DFT results

Calculations on wet-chemical Si-H bond oxidation by aqueous H2O2 in a Si(GeH3)(SiH3)(OH)-H cluster representing SiGe (3 additional explicit water molecules, 1 M etchant, stepwise oxidation) with PBE0-D3(BJ)/SMD//B3LYP-D4 (remark: this method missed its lab check; the change with temperature is unreliable) yield a per-bond log10 TST rate (rate in s⁻¹) for 1 M etchant at T = 80 °C of -4.7.

With LC-ωPBE-D3(BJ)/SMD//B3LYP-D4, we obtain for aqueous-phase Si–H bond breaking induced by OH⁻ in the Si(GeH3)2F–H cluster representing SiGe (plus 3 explicit H2O, etchant conc. 1 M, proceeding associatively) (remark: this method missed its lab check; the change with temperature is unreliable) a per-bond log10 TST rate (rate in s⁻¹) for 1 M etchant at T = 80 °C of 4.4.

With r2SCAN-D4/SMD//B3LYP-D4, we obtain for Ge–Ge bond cleavage in the SiGe cluster model Ge(GeH3)(SiH3)(OH)-GeH3 by HF2⁻ in aqueous solution (microsolvated by 3 additional H2O, c(etchant) = 1 mol/L, direct path without an adduct) (remark: this method missed its lab check; the change with temperature is unreliable; ωB97M-V's barriers for Ge and SiGe are far above those from measured etch rates) a per-bond log10 TST rate (rate in s⁻¹) for 1 M etchant at T = 80 °C of -8.0.

With r2SCAN-D4/SMD//B3LYP-D4, we obtain for the aqueous hydrolysis of the silicon model compound SiH2(SiH3)-SiH3 at the Si-Si bond (extra explicit H2O: 3, medium: pure water, mechanism: direct with no adduct) (remark: this method missed its lab check; the change with temperature is unreliable) a log₁₀(k_TST/s⁻¹) per bond (pure H₂O, 80 °C) of -6.8 and a log₁₀(k_TST/s⁻¹) per bond (pure H₂O, 160 °C) of -4.6.

Calculations on the aqueous cleavage of the Si-H bond of SiH(SiH3)2-H (a cluster model of silicon) by H3PO4 (3 further explicit waters, etchant at 1 mol/L, direct path with no adduct) with ωB97M-V/C-PCM//B3LYP-D4 (remark: this method missed its lab check; the change with temperature is unreliable) yield a per-bond log10 TST rate (rate in s⁻¹) for 1 M etchant at T = 80 °C of -7.0 and a per-bond log10 TST rate (rate in s⁻¹) for 1 M etchant at T = 160 °C of -5.0.

With LC-ωPBE-D3(BJ)/SMD//B3LYP-D4, we obtain for the oxidation reaction of SiH2(GeH3)-GeH3 (cluster representation of SiGe) at its Si–Ge bond with the aqueous H2O2/F⁻ system (+3 explicit H2O, [preassociated etchant] = 1 M, stepwise oxidation) (remark: this method missed its lab check; the change with temperature is unreliable; ωB97M-V's barriers for Ge and SiGe are far above those from measured etch rates) a per-bond log10 TST rate (rate in s⁻¹) for 1 M preassociated etchant at T = 80 °C of -7.6.

Calculations on Si–O bond cleavage in Si(OSiH3)3-OH (a cluster model of SiO2) by H2F3⁻ in aqueous solution (plus 3 explicit H2O, etchant conc. 1 M, proceeding associatively) with ωB97M-V/C-PCM//B3LYP-D4 (remark: this method missed its lab check; the change with temperature is unreliable) yield a per-bond log10 TST rate (rate in s⁻¹) for 1 M etchant at T = 80 °C of 2.6.

With DLPNO-CCSD(T)/CBS//B3LYP-D4 plus ωB97M-V/SMD solvation, we obtain for the aqueous cleavage of the Si-N bond of Si(NH2)F2-NH2 (a cluster model of silicon nitride) by acid hydrolysis with H3O⁺ (3 further explicit waters, etchant at 1 mol/L, associative path) (remark: this method missed its lab check; the change with temperature is unreliable; another path, with a much lower barrier, may be taken instead; ωB97M-V's Si-N barriers are far below those from measured etch rates) a per-bond log10 TST rate (rate in s⁻¹) for 1 M etchant at T = 80 °C of 3.6 and a per-bond log10 TST rate (rate in s⁻¹) for 1 M etchant at T = 160 °C of 5.2.

With PBE0-D3(BJ)/SMD//B3LYP-D4, we obtain for cleavage of the Si–C bond in Si(OSiH3)3-CH3, a molecular model of low-k organosilicate glass, by aqueous HF (microsolvated by 3 additional H2O, c(etchant) = 1 mol/L, direct path without an adduct) (remark: this method missed its lab check; the change with temperature is unreliable) a per-bond log10 TST rate (rate in s⁻¹) for 1 M etchant at T = 80 °C of -14.8.

With PBE0-D3(BJ)/SMD//B3LYP-D4, we obtain for the aqueous cleavage of the Si-Si bond of SiH(OH)-SiH2 in the ring SiH(OH)(SiH2)4 (a cluster model of amorphous silicon) by OH⁻ (microsolvated by 3 additional H2O, c(etchant) = 1 mol/L, direct path without an adduct) (remark: this method missed its lab check; the change with temperature is unreliable; a lower path may exist) a per-bond log10 TST rate (rate in s⁻¹) for 1 M etchant at T = 80 °C of 1.2.

Calculations on the aqueous cleavage of the Si-Si bond of Si(SiH3)2(OH)-SiH3 (a cluster model of silicon) by H3PO4 (3 further explicit waters, etchant at 1 mol/L, direct path with no adduct) with ωB97M-V/C-PCM//B3LYP-D4 (remark: this method missed its lab check; the change with temperature is unreliable) yield a per-bond log10 TST rate (rate in s⁻¹) for 1 M etchant at T = 80 °C of -7.8 and a per-bond log10 TST rate (rate in s⁻¹) for 1 M etchant at T = 160 °C of -6.1.

With ωB97M-V/C-PCM//B3LYP-D4, we obtain for H3PO4-mediated Si–Ge bond scission in the SiGe model cluster Si(GeH3)(OH)2-GeH3 in water (plus 3 explicit H2O, etchant conc. 1 M, proceeding associatively) (remark: this method missed its lab check; the change with temperature is unreliable; ωB97M-V's barriers for Ge and SiGe are far above those from measured etch rates) a per-bond log10 TST rate (rate in s⁻¹) for 1 M etchant at T = 80 °C of -0.3 and a per-bond log10 TST rate (rate in s⁻¹) for 1 M etchant at T = 160 °C of 0.0.

With LC-ωPBE-D3(BJ)/SMD//B3LYP-D4, we obtain for the Si(OH)2O(SiH2O)2 ring + HF2⁻ reaction (aqueous, Si-O cleavage at Si(OH)2-O, strained SiO2 cluster model) (plus 3 explicit H2O, etchant conc. 1 M, proceeding associatively) (remark: this method missed its lab check; the change with temperature is unreliable) a per-bond log10 TST rate (rate in s⁻¹) for 1 M etchant at T = 80 °C of 4.0.

Calculations on the aqueous cleavage of the Si-N bond of Si(NH2)3-NHSi(OH)3 (a cluster model of silicon nitride) by OH⁻ (3 further explicit waters, etchant at 1 mol/L, associative path) with PBE0-D3(BJ)/SMD//B3LYP-D4 (remark: this method missed its lab check; the change with temperature is unreliable; ωB97M-V's Si-N barriers are far below those from measured etch rates) yield a per-bond log10 TST rate (rate in s⁻¹) for 1 M etchant at T = 80 °C of 4.2.

Calculations on the aqueous cleavage of the Si-Cl bond of SiCl3-Cl by water (3 further explicit waters, in pure water, associative path) with ωB97M-V/C-PCM//B3LYP-D4 (remark: this method missed its lab check; the change with temperature is unreliable) yield a log₁₀(k_TST/s⁻¹) per bond (pure H₂O, 80 °C) of 4.6 and a log₁₀(k_TST/s⁻¹) per bond (pure H₂O, 160 °C) of 4.8.

With r2SCAN-D4/SMD//B3LYP-D4, we obtain for the aqueous-phase oxidation of GeH2(OH)-SGeH3 (a model cluster for GeS2) with H2O2 at the Ge-S bond (3 additional explicit water molecules, 1 M etchant, stepwise oxidation) (remark: this method missed its lab check; the change with temperature is unreliable; leaves out a competing branch in which the oxidant splits; B3LYP-D4 and ωB97M-V disagree, so the saddle may be misplaced) a per-bond log10 TST rate (rate in s⁻¹) for 1 M etchant at T = 80 °C of -2.0.